{"compound": "amorphous Si73H27 at 1.958 g/cm³", "method": "r2SCAN+rVV10", "remark": "a learned potential made the glass; this method failed its lab check; its conductivities tend to be low", "diffuson thermal conductivity (Allen-Feldman) at 300 K [W m-1 K-1]": 0.513, "thermal diffusivity D at T = 300 K [mm²/s]": 0.318}
{"compound": "amorphous Si23.1La6.9Zr4.5O65.5", "method": "r2SCAN+rVV10", "remark": "a learned potential made the glass; this method failed its lab check; its conductivities tend to be low", "diffuson thermal conductivity (Allen-Feldman) at 300 K [W m-1 K-1]": 0.679, "thermal diffusivity D at T = 300 K [mm²/s]": 0.354}
{"compound": "amorphous germanium-phosphorus-tellurium-sulfur (32 at.% Ge, 12 at.% P, 18 at.% Te and 38 at.% S)", "method": "r2SCAN+rVV10", "remark": "a learned potential made the glass; this method failed its lab check; its conductivities tend to be low", "diffuson thermal conductivity (Allen-Feldman) at 300 K [W m-1 K-1]": 0.177, "thermal diffusivity D at T = 300 K [mm²/s]": 0.129}
{"compound": "amorphous Hf20.7La10Si2.9Ba2.1O64.3", "method": "r2SCAN+rVV10", "remark": "a learned potential made the glass; this method failed its lab check; its conductivities tend to be low", "diffuson thermal conductivity (Allen-Feldman) at 300 K [W m-1 K-1]": 0.693, "thermal diffusivity D at T = 300 K [mm²/s]": 0.306}